Crystal & Space group & Case & Theory & Remark & Isotropic HFCC of ²⁹Si [MHz] & ²⁹Si dipolar hyperfine coupling T (A∥ = a_iso + 2T) [MHz] \\
\hline
diamond cubic Si & Fd-3m, cubic & complex of a C substitutional and a N substitutional, charge 0, spin 1/2, about C3v symmetry, nucleus: Si with 4 Si at 2.35 to 2.38 Å, 3.38 Å from the atom with the most spin, mean of 3 alike & DD-PBE0 on HSE06 geometries & sensitive to the k-mesh; rough, as it's sensitive to the k-mesh; the isotropic part lacks core polarization & -26.3 & -6.58 \\